First-principles data

Q: What does transition-state theory on r2SCAN+rVV10 (no better than guessing on published processes) give for the initial uptake of tricarbonyl(trimethylenemethane)ruthenium after the inhibitor bis(dimethylamino)dimethylsilane (100 Pa; a layer with a one-molecule gap in each cell wherever it stays) on unterminated Ru(0001) versus AlN(0001) bearing three NH2 and one NH3 per four top-layer Al atoms (one on each atom) (precursor pressure at the surface 10 Pa) (remark: this method missed its lab check on sticking probabilities; first steps on ideal surfaces, not a film's selectivity; this approach missed its lab check on selectivity; uptake on AlN may be too low; uptake on Ru(0001) may be too high)?
A: The log10 of the uptake selectivity for Ru(0001) over AlN (ratio of rates) at 150 °C is 19.8, the log10 of the uptake selectivity for Ru(0001) over AlN (ratio of rates) at 250 °C is 16.8 and the log10 of the uptake selectivity for Ru(0001) over AlN (ratio of rates) at 350 °C is 14.6.

Task: estimate the transition-state theory on optB88-vdW//r2SCAN+rVV10 result for the reaction O-H* + HfCp(NMe2)3 → O-Hf(C5H5)(NMe2)2* + HNMe2 (HfCp(NMe2)3 = (cyclopentadienyl)tris(dimethylamido)hafnium) at a full inhibitor layer of acetic acid (bound by AcOH + OH* → C2H3O2* + H2O; 3.4 per nm²) on a-SiO2 with a surface OH coverage of 4.1 per nm² (A = 1.45 nm², P = 10 Pa) (remark: not checked against measurements; an unconfirmed saddle; one patch of a glass that a learned potential made; the slab has a lower form; with estimated vibrations).
Answer: Arrhenius activation energy of the reaction from the adsorbed state at 250 °C 0.71 eV, log k (base 10, k in s⁻¹) for the surface reaction from the adsorbed state at 250 °C 3.4, log10 of the back-reaction rate constant in s⁻¹ at 250 °C 12.4 and decadic logarithm of the reaction probability per incident molecule at 250 °C -6.9

Task: estimate the DFT-PBEsol result for h-BN-like Al0.83Sc0.17N with 4.17% Y substitution on the cation sublattice, layers constrained to be planar (stress-free, Al38Sc8Y2N48 SQS supercell, one configuration) (remark: not checked against measurements).
Answer: ΔE vs. wurtzite (B4) 119.1 meV per formula unit

Q: What does ωB97M-V/SMD//B3LYP-D4 with no outer waters give for the aqueous conversion of [Sr(H2O)9]²⁺ (tricapped trigonal prismatic, singlet) to [Sr(H2O)7]²⁺ (capped trigonal prismatic, singlet) (stoichiometry completed with H₂O(l)) (remark: not checked against measurements)?
A: The ΔG°(25 °C) is 0.8 kJ/mol.

Q: What does RPBE//rev-vdW-DF2 give for RuO(EtCp) adsorbed on Ru(10-15) (remark: the same calculation in rev-vdW-DF2 missed its lab check)?
A: The E_f (vs. Ru(s), CH4(g), H2O(g), H2(g)) is 7.40 eV.

Q: What does transition-state theory on optB88-vdW//r2SCAN+rVV10 give for the reaction HfCp(NMe2)3 → Hf(C5H5)(NMe2)2* + NMe2* (HfCp(NMe2)3 = (cyclopentadienyl)tris(dimethylamido)hafnium) at a full inhibitor layer of CF3COOH (bound by CF3COOH → C2O2F3* + ½ H2; 6.1 per nm²) on bare Cu(111) (1.48 nm² cell, gas at 10 Pa) (remark: not checked against measurements; a lower path may exist; from a constrained structure, not a true saddle; the adsorbed precursor is ionized, so this holds only at about one per cell; the inhibitors move aside, over an unknown barrier; with estimated vibrations)?
A: The log k (base 10, k in s⁻¹) for the surface reaction from the adsorbed state at 250 °C is -48.7.

Task: estimate the r2SCAN+rVV10 result for the reaction Hf* + 4 F* + 4 CH4(g) → Hf vacancy + Hf(CH3)4(g) + 4 HF(g) at a top Hf atom (originally bonded to 5 F and 1 O) on amorphous HfO2 surface with an F coverage of 6.7 nm⁻² (surface area of 1.19 nm² per cell) (remark: this method missed its lab check on which materials etch; one patch of a glass that a learned potential made; the surface is metastable, as it has a lower form).
Answer: total reaction energy per atom removed 14.17 eV

Q: What does PBE0-D3(BJ)//ωB97X-D3(BJ) give for the gas-phase dissociative ionization e⁻ + V(OH)2 → V(OH)⁺ + OH + 2 e⁻ (remark: not checked against measurements)?
A: The thermodynamic threshold energy at 0 K is 11.88 eV.